Task: estimate the r2SCAN result for Cl at the Σ3 (112)[1-10] symmetric tilt grain boundary (coherent twin) in bcc W (areal solute density 1.36 atoms/nm²) (remark: this method missed its lab check).
Answer: energy change on moving the solute from its most stable bulk W site to the most stable segregation site (negative if bound) -0.87 eV